- CH₄ on m-HfO₂(-111) bearing 2.3 singly coordinated OH, 2.3 bridging OH and 2.3 molecular H₂O per nm², molecular adsorbate, areal density 0.76 nm⁻²: ωB97M-V//r²SCAN+rVV10 (remark: not checked against measurements) adsorption energy E_ads (negative = exothermic) -0.25 eV
- atomic H adsorbed on fluorinated β-Ga2O3(010), with 2.9 terminal F and 8.7 bridging F per nm², coverage 0.73 per nm²: RPBE-D3//r²SCAN+rVV10 (remark: not checked against measurements; a self-trapped state could be lower; the gap nearly closes, so it's sensitive to the cell and method; the surface is metastable, as it has a lower form) adsorption energy E_ads (negative = exothermic) -1.93 eV, E(adsorbate/surface) − E(surface) − ½E(H₂) 0.36 eV
- O₃ on an isolated monolayer of MoS₂, molecular adsorbate, areal density 0.72 nm⁻²: HSE06-D3//r²SCAN+rVV10 (remark: not checked against measurements; at best metastable, as a reacted form is lower in r2SCAN+rVV10) adsorption energy E_ads (negative = exothermic) -0.18 eV
- HCl on amorphous Si₃N₄ bearing NH₂ and NH at 4.3 and 4.3 per nm², respectively, molecular adsorbate, areal density 0.86 nm⁻²: RPA@PBEsol//r²SCAN+rVV10 (remark: not checked against measurements; one small patch, and a learned potential made the glass; the surface is metastable, as it has a lower form; at best metastable, as a reacted form is lower in r2SCAN+rVV10) adsorption energy E_ads (negative = exothermic) -0.17 eV
- BBr₃ on the bare copper (111) surface, molecular adsorbate, areal density 1.14 nm⁻²: vdW-DF2 (remark: the same calculation in r2SCAN+rVV10 missed its lab check; at best metastable, as a reacted form is lower in r2SCAN+rVV10) adsorption energy E_ads (negative = exothermic) -0.19 eV
- EtOH adsorbed on hydroxylated monoclinic ZrO2(-111), with 4.5 bridging OH per nm², coverage 0.75 per nm², intact: rev-vdW-DF2//r²SCAN+rVV10 (remark: not checked against measurements; a bond of the surface opens) adsorption energy E_ads (negative = exothermic) -1.24 eV
- atomic N adsorbate on a bare amorphous InGaZnO₄ slab, at an adsorbate coverage of 0.86 per square nanometre: HSE06-D3//r²SCAN+rVV10 (remark: not checked against measurements; one small patch, and a learned potential made the glass; a bond of the surface opens) adsorption energy E_ads (negative = exothermic) -2.39 eV, E(adsorbate/surface) − E(surface) − ½E(N₂) 2.52 eV
- clean NiAl(110) with adsorbed HCHO, molecular adsorbate, areal density 1.08 nm⁻²: rev-vdW-DF2 (remark: the same calculation in r2SCAN+rVV10 missed its lab check) adsorption energy E_ads (negative = exothermic) -1.22 eV
- SiH₃OC(CH₃)(CHC(CH₃)(O)) adsorbed on the Mo(111) surface: RPBE//rev-vdW-DF2 (remark: the same calculation in rev-vdW-DF2 missed its lab check; a lower, chelated state may have been missed) E_ads (negative if bound) -1.75 eV, formation energy w.r.t. CH₄(g) + H₂O(g) + SiH₄(g) + H₂(g) 4.45 eV
- CH3Cl adsorbed on Al-terminated RuAl(100): r²SCAN+rVV10//rev-vdW-DF2 (remark: the same calculation in rev-vdW-DF2 missed its lab check) E_ads (negative if bound) -0.40 eV, formation energy w.r.t. CH₄(g) + HCl(g) + H₂(g) 0.54 eV
- HfCp(NMe2)3 adsorbed on Si(100)-(2×1), with one H on each dimer atom, coverage 0.85 per nm², intact: HSE06-D3//r²SCAN+rVV10 (remark: not checked against measurements) adsorption energy E_ads (negative = exothermic) -0.79 eV
- pyridine adsorbed on bare θ-TaN(0001), ending in Ta, molecular adsorbate, areal density 1.12 nm⁻²: rev-vdW-DF2 (remark: the same calculation in r2SCAN+rVV10 missed its lab check; the surface is metastable, as it has a lower form) adsorption energy E_ads (negative = exothermic) -3.89 eV
- CH₃NC(CH₃)NCH₂ on Co(0001): rev-vdW-DF2 (remark: this method missed its lab check) E_ads (negative if bound) -2.52 eV, formation energy w.r.t. CH₄(g) + NH₃(g) + H₂(g) 3.62 eV
- SiHCl₃ on am-SiO₂ with a surface OH concentration of 4.1×10¹⁴ cm⁻², molecular adsorbate, areal density 0.69 nm⁻²: r²SCAN+rVV10 (remark: this method missed its lab check; one small patch, and a learned potential made the glass; the surface is metastable, as it has a lower form) adsorption energy E_ads (negative = exothermic) -0.63 eV
- GeH4 adsorbed on Si0.5Ge0.5(100)-(2×1), with one Cl on each dimer atom, coverage 0.82 per nm², intact: ωB97M-V//r²SCAN+rVV10 (remark: not checked against measurements; one random arrangement of the alloy) adsorption energy E_ads (negative = exothermic) -0.16 eV
- C₂H₆ on rutile TiO₂(110) with a fluorinated surface of 5.2 terminal and 5.2 bridging F per nm², molecular adsorbate, areal density 0.87 nm⁻²: ωB97M-V//r²SCAN+rVV10 (remark: not checked against measurements; depends on the slab's thickness; the surface is metastable, as it has a lower form) adsorption energy E_ads (negative = exothermic) -0.22 eV
- bis(N,N'-diisopropylacetamidinato)cobalt adsorbed on hydroxylated α-Al2O3(0001), with 15.3 bridging OH per nm², molecular adsorbate, areal density 0.73 nm⁻²: RPBE-D3//r²SCAN+rVV10 (remark: not checked against measurements) adsorption energy E_ads (negative = exothermic) -1.29 eV
- atomic H adsorbed on Ge(100)-(2×1), with one OH and one H on each dimer, and every OH on the same side of the row, coverage 0.78 per nm²: HSE06-D3//r²SCAN+rVV10 (remark: not checked against measurements; at best metastable, as a reacted form is lower in r2SCAN+rVV10; a bond of the surface opens) adsorption energy E_ads (negative = exothermic) -1.40 eV, E(adsorbate/surface) − E(surface) − ½E(H₂) 0.87 eV
- NH₃ adsorbate on the Rh(111) slab with a pre-existing adlayer of 1.9 Cp rings/nm², lateral cell area: 1.57 nm²: RPBE//rev-vdW-DF2 (remark: the same calculation in rev-vdW-DF2 missed its lab check on clean surfaces) E_ads (negative if bound) -0.28 eV
- adsorption of H₂O on bare hexagonal La₂O₃(0001), molecular adsorbate, areal density 0.83 nm⁻²: r²SCAN+rVV10 adsorption energy E_ads (negative = exothermic) -0.70 eV
- CO₂ on Ru(0001): r²SCAN+rVV10//rev-vdW-DF2 (remark: the same calculation in rev-vdW-DF2 missed its lab check) E_ads (negative if bound) -0.74 eV, formation energy w.r.t. H₂O(g) + CH₄(g) + H₂(g) 1.58 eV
- clean MgO(100) with adsorbed SiH₄, molecular adsorbate, areal density 0.71 nm⁻²: HSE06-D3//r²SCAN+rVV10 (remark: not checked against measurements) adsorption energy E_ads (negative = exothermic) -0.48 eV
- adsorbed MoF₆ on tetragonal MoSi₂(112) (Si termination, Si precoverage 16.9 nm⁻²), lateral cell area: 1.24 nm²: r²SCAN+rVV10//rev-vdW-DF2 (remark: the same calculation in rev-vdW-DF2 missed its lab check on clean surfaces; the layer rearranges into a lower form than its reference; the layer has a lower arrangement that the search missed) E_ads (negative if bound) -2.85 eV
- AlHCl₂(ads) on Al₃Ti(110) with Al termination: rev-vdW-DF2 (remark: this method missed its lab check) E_ads (negative if bound) -1.95 eV, reaction energy of formation from solid aluminum, gaseous HCl and gaseous H₂ -3.62 eV
- Ni(acac)2 adsorbed on bare NiSi(010), in the setting Pnma, whose b is the shortest axis, molecular adsorbate, areal density 0.44 nm⁻²: r²SCAN+rVV10 (remark: not checked against measurements; the thin slab distorts; the surface is metastable, as it has a lower form) adsorption energy E_ads (negative = exothermic) -3.39 eV
- AlH(CH₃)Br(ads) on Al₃Ta(110) with Al termination: r²SCAN+rVV10//rev-vdW-DF2 (remark: the same calculation in rev-vdW-DF2 missed its lab check) E_ads (negative if bound) -2.26 eV, E_f (vs. Al(s), HBr(g), CH₄(g), H₂(g)) -2.21 eV
- Al(CH3)F2 adsorbed on Al-terminated γ-TiAl(110): optB88-vdW//rev-vdW-DF2 (remark: the same calculation in rev-vdW-DF2 missed its lab check) E_ads (negative if bound) -1.92 eV, E_f (vs. Al(s), CH₄(g), HF(g), H₂(g)) -4.26 eV
- AlCl₃ on am-Ta₂O₅ with a surface OH concentration of 4.7×10¹⁴ cm⁻², molecular adsorbate, areal density 0.79 nm⁻²: RPBE-D3//r²SCAN+rVV10 (remark: not checked against measurements; partly dissociated, with a bond stretched by over 18%; one small patch, and a learned potential made the glass; counts from the monomer, though the vapour can be largely dimers; the surface is metastable, as it has a lower form) adsorption energy E_ads (negative = exothermic) -2.04 eV
- W(110) slab with adsorbed atomic F: RPBE//rev-vdW-DF2 (remark: the same calculation in rev-vdW-DF2 missed its lab check) E_ads (negative if bound) -4.53 eV, formation energy relative to HF(g) and H₂(g) -0.85 eV
- H₂ on the mixed aluminum/scandium-terminated Al₃Sc (111) surface: rev-vdW-DF2 (remark: this method missed its lab check) E_ads (negative if bound) -0.28 eV
- EtSH adsorbed on a free monolayer of WS2, molecular adsorbate, areal density 0.72 nm⁻²: r²SCAN+rVV10 (remark: not checked against measurements) adsorption energy E_ads (negative = exothermic) -0.33 eV